First-principles data

Co1 Fe2, (001)-oriented film, t_film ≈ 12 Å, surface ∥ parent {110}_cubic, outermost Fe → Mo by DFT (PBE) => avg. NN distance r_NN 2.451 angstrom, thickness between the outermost atoms 10.45 angstrom, minimum distance d_min from a substitution site to any atom in the rest of the slab 2.634 angstrom
ZrGeO4 [C2/m], (100) surface, 16.9 Å film by DFT (PBEsol) => avg. NN distance r_NN 1.854 angstrom, slab thickness d between the centres of the outermost atoms 15.22 angstrom, separation of the closest pair of atoms 1.727 angstrom